DFT results

Crystal	Symmetry	System	Theory	Calculated smallest direct gap [eV]
MgPb3S2Se2	R3m	(11-20) surface, 6.2 Å film	HSE06	1.210
orthorhombic francium sodium phosphide (FrNa2P)	Pmmn, No. 59	(100) face, 9.9 Å thick	HSE12s	0.669
rhombohedral Ca2AuO2Br	R-3m, No. 166	-	LDA	2.803
(100) orthorhombic ZnAlNO surface	Pca21, No. 29	8.2 Å thick	OFR2	1.934